DFT results

Ba2Au3Zn4Ge (P-4m2) by DFT-r2SCAN -> formation energy -0.49 eV/atom
In2SZr6 (Fm-3m) by DFT-r2SCAN -> formation energy -0.59 eV/atom
Fe2O6PaTl3 (P-3m1) by r2SCAN+U -> formation energy -1.84 eV/atom
BiCrO6Sr2 (C2/m) by r2SCAN+U -> formation energy -2.33 eV/atom
Cs2SnNb6Cl18 (R-3) by r2SCAN+rVV10 -> formation energy -1.72 eV/atom
B2Co5La2Mg (P4/mbm) by DFT-r2SCAN -> formation energy -0.03 eV/atom
Hf5NbRu6 (Immm) by DFT-r2SCAN -> formation energy -0.75 eV/atom
Mn3Rh3Se8 (R-3m) by DFT-r2SCAN -> formation energy -0.67 eV/atom
Po2Rb3S2Ta (Fmm2) by r2SCAN+rVV10 -> formation energy -1.08 eV/atom
BeCrTe3Tl (P21/m) by r2SCAN+rVV10 -> formation energy -0.38 eV/atom
Br6CsNpTl2 (P21/c) by r2SCAN+U -> formation energy -1.59 eV/atom
Ni2Si3Sr (Cmcm) by DFT-r2SCAN -> formation energy -0.49 eV/atom